compound, space group, case, method, remark, result
alpha-Al2O3, R-3c, Nb on Al's site, r2SCAN with HSE06 band edges, -, "ZPL of the conduction-band-to-defect transition (initial charge state +2) 4.34 eV; Franck–Condon shift for electron capture at charge +2 1.21 eV; average phonon energy for electron capture in charge state +2 97 meV; HR factor S, lower limit (e⁻ capture, charge state +2) 12.5; classical CC-diagram barrier to nonradiative electron trapping by a defect of charge +2 2.03 eV; emission FWHM at 300 K for electron capture in charge state +2 0.82 eV"
Mo(NH₃)F₅* decomposition to Mo(NH₂)F₅* + H* over Mo/N-terminated β-Mo₂N(001), -, -, harmonic transition-state theory on RPBE//rev-vdW-DF2, -, "log10(k1/s⁻¹), forward step, T = 200 °C -0.4; log10(k1/s⁻¹), forward step, T = 300 °C 2.0; log10(k1/s⁻¹), forward step, T = 400 °C 3.7; base-10 logarithm of the per-site reverse rate constant in s⁻¹ at 300 °C and unit coverages -2.3"
H/Si(110) (1 H on each first-layer Si), -, "methylsilane adsorbed, 1.25 nm² surface unit cell, gas-phase pressure of 10 Pa", transition-state theory on r2SCAN+rVV10, not checked against measurements, "log10 θ_mol,eq (fractional, non-reactive) at 250 °C -9.1"
MgO, Fm-3m, "P on O's site, in its lowest form at each charge", DD-r2SCAN, the supercell may bias an open shell's anisotropy; not checked against measurements, "slope of the defect formation energy versus biaxial strain in the (001) plane (tensile positive) for charge state 0 -324 meV/%; dE_f/dε for uniaxial stress ∥ [110] (ε > 0 in tension, q = 0, min. over orientations) -182 meV/%; rate of change of the formation energy with uniaxial-stress tensile strain along [110], q = 0, highest value over orientations -122 meV/%"